First-principles data

monoclinic hafnia, substitutional In impurity at the Hf site neighboring a substitutional Ti impurity at the Hf site, charge 0, spin 1/2, about C1 symmetry, nucleus: O with 1 Ti at 1.89 Å and 2 Hf at 2.15 to 2.19 Å, 2.59 Å from the atom with the most spin by r2SCAN on HSE06 geometries (remark: a lower, rearranged state exists; in a test radical the isotropic part was over 25% off the all-electron value) -> isotropic hyperfine interaction with the oxygen-17 nucleus -19.3 MHz, ¹⁷O anisotropic HFCC A_aniso (A∥ = A_iso + 2A_aniso) -15.8 MHz
α-quartz GeO2 [P3121], Hf on Ge's site next to a vacancy of O, charge +1, spin 1/2, about C1 symmetry, nucleus: O with 2 Ge at 1.74 Å, 4.43 Å from the atom with the most spin by r2SCAN on HSE06 geometries (remark: this charge is never the stable one; in a test radical the isotropic part was over 25% off the all-electron value) -> isotropic hyperfine interaction with the oxygen-17 nucleus -9.35 MHz, ¹⁷O anisotropic HFCC A_aniso (A∥ = A_iso + 2A_aniso) -1.17 MHz
MgO [Fm-3m], Hg on Mg's site, charge -1, spin 1/2, about Oh symmetry, nucleus: O with 6 Mg at 2.08 to 2.13 Å, 4.74 Å from the atom with the most spin, mean of 24 alike by DD-PBE0 on HSE06 geometries -> isotropic hyperfine interaction with the oxygen-17 nucleus -3.68 MHz, ¹⁷O anisotropic HFCC A_aniso (A∥ = A_iso + 2A_aniso) -0.20 MHz, eQV_zz/h at the ¹⁷O nucleus 0.51 MHz, Voronoi spin population of the atom 0.001 electrons
α-aluminum oxide [R-3c], substitutional Cl impurity at the O site neighboring a substitutional Ga impurity at the Al site, charge 0, spin 1/2, about C1 symmetry, nucleus: O with 3 Al at 1.81 to 1.91 Å, 2.47 Å from the atom with the most spin by DD-PBE0 on HSE06 geometries (remark: this charge is never the stable one) -> isotropic hyperfine interaction with the oxygen-17 nucleus -17.3 MHz, ¹⁷O anisotropic HFCC A_aniso (A∥ = A_iso + 2A_aniso) -3.05 MHz, Voronoi spin population of the atom 0.023 electrons
wurtzite AlN [P63mc], Ca on Al's site next to O on N's site, charge +1, spin 1/2, about C1 symmetry, nucleus: O with 3 Al at 1.87 to 1.89 Å and 1 Ca at 2.20 Å, part of the defect, 3.75 Å from the atom with the most spin by DD-PBE0 on HSE06 geometries -> isotropic hyperfine interaction with the oxygen-17 nucleus 0.26 MHz, ¹⁷O anisotropic HFCC A_aniso (A∥ = A_iso + 2A_aniso) -0.18 MHz, eQV_zz/h at the ¹⁷O nucleus 3.16 MHz, Voronoi spin population of the atom 0.001 electrons
C-type yttria, substitutional N impurity at the O site neighboring a substitutional N impurity at the O site, charge +1, spin 1/2, about C2 symmetry, nucleus: O with 4 Y at 2.24 to 2.33 Å, 2.97 Å from the atom with the most spin, mean of 2 alike by PBEsol on HSE06 geometries -> isotropic hyperfine interaction with the oxygen-17 nucleus 0.43 MHz, ¹⁷O anisotropic HFCC A_aniso (A∥ = A_iso + 2A_aniso) -0.14 MHz, eQV_zz/h at the ¹⁷O nucleus -1.08 MHz, Voronoi spin population of the atom -0.001 electrons
zircon-type hafnium silicate, substitutional Al impurity at the Si site neighboring a substitutional Ti impurity at the Hf site, charge +2, spin 3/2, about C1 symmetry, nucleus: O with 1 Si at 1.66 Å and 1 Hf at 2.11 Å, 3.49 Å from the atom with the most spin by HSE06 hybrid DFT -> isotropic hyperfine interaction with the oxygen-17 nucleus -17.5 MHz, ¹⁷O anisotropic HFCC A_aniso (A∥ = A_iso + 2A_aniso) -33.8 MHz, eQV_zz/h at the ¹⁷O nucleus -10.3 MHz, asymmetry of the EFG tensor 0.74, Voronoi spin population of the atom 0.625 electrons, integrated s spin density inside the atomic PAW sphere 0.011 electrons
baddeleyite (zirconium dioxide), substitutional La impurity at the Zr site neighboring a substitutional Ta impurity at the Zr site, charge -1, spin 1/2, about C1 symmetry, nucleus: O with 3 Zr at 2.09 to 2.36 Å, 1 Ta at 2.23 Å and 1 O at 2.39 Å, 2.23 Å from the atom with the most spin by DD-PBE0 on HSE06 geometries -> isotropic hyperfine interaction with the oxygen-17 nucleus 0.21 MHz, ¹⁷O anisotropic HFCC A_aniso (A∥ = A_iso + 2A_aniso) -3.26 MHz, Voronoi spin population of the atom 0.035 electrons
ordered Hf0.5Zr0.5O2 [Pc], substitutional Ta impurity at the Hf site neighboring an O vacancy, polar orthorhombic phase, Hf and Zr in alternate (001) planes, charge -2, spin 1/2, on the O site with 1 Hf and 2 Zr at a mean 2.11 Å, about C1 symmetry, nucleus: O with 1 Hf at 2.05 Å, 1 Ta at 2.12 Å and 1 Zr at 2.15 Å, 2.12 Å from the atom with the most spin by DD-PBE0 on HSE06 geometries -> isotropic hyperfine interaction with the oxygen-17 nucleus -5.00 MHz, ¹⁷O anisotropic HFCC A_aniso (A∥ = A_iso + 2A_aniso) -4.55 MHz, Voronoi spin population of the atom 0.045 electrons
α-quartz silica, substitutional As impurity at the Si site neighboring a substitutional Zr impurity at the Si site, charge 0, spin 1/2, about C1 symmetry, nucleus: O with 1 Si at 1.63 Å and 1 As at 1.79 Å, 1.79 Å from the atom with the most spin by HSE06 hybrid DFT (remark: this charge is never the stable one) -> isotropic hyperfine interaction with the oxygen-17 nucleus -134 MHz, ¹⁷O anisotropic HFCC A_aniso (A∥ = A_iso + 2A_aniso) -31.4 MHz, eQV_zz/h at the ¹⁷O nucleus -6.52 MHz, asymmetry of the EFG tensor 0.45, Voronoi spin population of the atom 0.184 electrons, integrated s spin density inside the atomic PAW sphere 0.016 electrons
anatase TiO2 [I41/amd], Co on Ti's site, charge -1, spin 2, about Cs symmetry, nucleus: O with 2 Ti at 1.92 to 1.93 Å and 1 Co at 1.96 Å, 1.96 Å from the atom with the most spin by HSE06 hybrid DFT -> isotropic hyperfine interaction with the oxygen-17 nucleus -15.0 MHz, ¹⁷O anisotropic HFCC A_aniso (A∥ = A_iso + 2A_aniso) -3.98 MHz, eQV_zz/h at the ¹⁷O nucleus 1.49 MHz, asymmetry of the EFG tensor 0.22, Voronoi spin population of the atom 0.167 electrons, integrated s spin density inside the atomic PAW sphere 0.008 electrons
β-Ga2O3 [C2/m], Si on Ga's site next to Ti on Ga's site, charge +1, spin 1/2, on the Ga site with 4 O at a mean 1.84 Å and the Ga site with 6 O at a mean 2.00 Å, about Cs symmetry, nucleus: O with 2 Ga at 1.82 to 1.93 Å and 1 Ti at 2.00 Å, 2.0 Å from the atom with the most spin, mean of 2 alike by r2SCAN on HSE06 geometries (remark: in a test radical the isotropic part was over 25% off the all-electron value) -> isotropic hyperfine interaction with the oxygen-17 nucleus 2.36 MHz, ¹⁷O anisotropic HFCC A_aniso (A∥ = A_iso + 2A_aniso) -2.02 MHz
wurtzite ZnO [P63mc], In on Zn's site next to N on O's site, charge +1, spin 1/2, about C1 symmetry, nucleus: O with 4 Zn at 1.97 to 1.99 Å, 3.14 Å from the atom with the most spin by r2SCAN on HSE06 geometries (remark: in a test radical the isotropic part was over 25% off the all-electron value) -> isotropic hyperfine interaction with the oxygen-17 nucleus -8.99 MHz, ¹⁷O anisotropic HFCC A_aniso (A∥ = A_iso + 2A_aniso) -7.26 MHz